Calculated properties

Task: estimate the SCAN+rVV10 result for TiFeSn in #194.
Answer: mean density of states in a window of roughly ±0.2 eV centred on EF 0.760 states/eV per atom

Q: What does TASK give for Fe2Co3 in P3m1 (-2% uniaxial strain along [0001])?
A: The mean density of states in a window of roughly ±0.2 eV centred on EF is 0.998 states/eV per atom, the DOS spin polarization near EF is -77.37 % and the max. atomic spin moment ms is 2.802 μB.

Task: estimate the r2SCAN result for FeIr3Ga2 in #123 (-1% equibiaxial strain in (110)).
Answer: mean density of states in a window of roughly ±0.2 eV centred on EF 0.272 states/eV per atom, DOS spin polarization near EF -38.27 % and max. atomic spin moment ms 3.333 μB

Task: estimate the OFR2 result for Cs2ZnCl3F2 in Amm2 (+1% uniaxial strain along [010]).
Answer: mean density of states in a window of roughly ±0.2 eV centred on EF 1.086 states/eV per atom

Q: What does PBEsol give for V4Mo3Ru2 in P-3m1 (at 4 GPa)?
A: The mean density of states in a window of roughly ±0.2 eV centred on EF is 0.693 states/eV per atom.

Task: estimate the HISS result for Ag5Cu3 in #10 (-0.8% equibiaxial strain in (001)).
Answer: mean density of states in a window of roughly ±0.2 eV centred on EF 0.219 states/eV per atom

Task: estimate the HISS result for RuCu4Ag4 in #139.
Answer: mean density of states in a window of roughly ±0.2 eV centred on EF 0.244 states/eV per atom, DOS spin polarization near EF -18.57 % and max. atomic spin moment ms 1.757 μB

Task: estimate the revTPSS result for Np in P4/nmm (+3% biaxial strain in the (001) plane).
Answer: mean density of states in a window of roughly ±0.2 eV centred on EF 2.637 states/eV per atom and average Fermi velocity 1.776 10⁵ m/s

Task: estimate the optB88-vdW result for ClI in #14.
Answer: mean density of states in a window of roughly ±0.2 eV centred on EF 0.538 states/eV per atom

Q: What does TM give for Ba2ScSe4 in #139 (remark: doubtful: the average over energy may be far from the value at the Fermi level itself, and can even change the other way)?
A: The mean density of states in a window of roughly ±0.2 eV centred on EF is 1.033 states/eV per atom.

Task: estimate the LAK result for gamma′-TaCo3.
Answer: mean density of states in a window of roughly ±0.2 eV centred on EF 0.593 states/eV per atom and average Fermi velocity 3.088 10⁵ m/s

Q: What does r2SCAN give for Fe5Co2Pt in #160 (biaxially strained by +4.5% in the (0001) plane, cell otherwise fixed)?
A: The mean density of states in a window of roughly ±0.2 eV centred on EF is 0.579 states/eV per atom, the DOS spin polarization near EF is -49.81 %, the max. atomic spin moment ms is 3.182 μB, the elastic strain energy is 63.44 meV per atom and the avg. in-plane stress (+ = tension) is 16.68 GPa.

Q: What does LDA (VWN) give for Sc2AsSb in #194?
A: The mean density of states in a window of roughly ±0.2 eV centred on EF is 0.253 states/eV per atom.

Task: estimate the PBEsol result for ScAgZn6 in #123.
Answer: mean density of states in a window of roughly ±0.2 eV centred on EF 0.284 states/eV per atom

Task: estimate the HSE06 result for Ag7Cu3 in C2/m (at 4 GPa).
Answer: mean density of states in a window of roughly ±0.2 eV centred on EF 0.227 states/eV per atom

Task: estimate the SCAN+rVV10 result for L12 FePt3 in Pm-3m (+0.8% biaxial strain in the (001) plane) (remark: not the ground state).
Answer: mean density of states in a window of roughly ±0.2 eV centred on EF 0.807 states/eV per atom, average Fermi velocity 4.217 10⁵ m/s, DOS spin polarization near EF -19.65 %, max. atomic spin moment ms 3.515 μB, elastic strain energy 1.715 meV per atom and avg. in-plane stress (+ = tension) 2.702 GPa
When unstrained FePt3 (Cu3Au type, Pm-3m) is measured, the ordered moment is 3.3 μB (for Fe, 0 K, saturation moment).

Q: What does AM05 give for Co4ZnIn3 in P4/mmm?
A: The mean density of states in a window of roughly ±0.2 eV centred on EF is 0.667 states/eV per atom.

Q: What does BEEF-vdW give for Pt2Co5Ni3 in #156 (at 5 GPa)?
A: The mean density of states in a window of roughly ±0.2 eV centred on EF is 1.118 states/eV per atom, the DOS spin polarization near EF is -71.75 % and the max. atomic spin moment ms is 1.880 μB.

Task: estimate the MVS result for D022 VAl3 (+1% equibiaxial strain in (110)).
Answer: mean density of states in a window of roughly ±0.2 eV centred on EF 0.236 states/eV per atom and average Fermi velocity 2.237 10⁵ m/s

Q: What does PBEsol give for theta-TaN ([1-100]–[11-20] shear strain: +4.5%)?
A: The mean density of states in a window of roughly ±0.2 eV centred on EF is 0.032 states/eV per atom, the elastic strain energy is 15.72 meV per atom and the shear stress is 10.67 GPa.

Q: What does rev-vdW-DF2 give for ZrWSnS6 in #8 (remark: doubtful)?
A: The mean density of states in a window of roughly ±0.2 eV centred on EF is 0.312 states/eV per atom.

Task: estimate the BLYP result for Ir7Hg in #225.
Answer: mean density of states in a window of roughly ±0.2 eV centred on EF 1.042 states/eV per atom

Task: estimate the PBEsol result for Ti2Si2MoC5 in #156.
Answer: mean density of states in a window of roughly ±0.2 eV centred on EF 0.399 states/eV per atom

Task: estimate the HSE06 result for Pd4Cu3Sn2 in #12 (+2% equibiaxial strain in (100)).
Answer: mean density of states in a window of roughly ±0.2 eV centred on EF 0.224 states/eV per atom and avg. in-plane stress (+ = tension) 4.241 GPa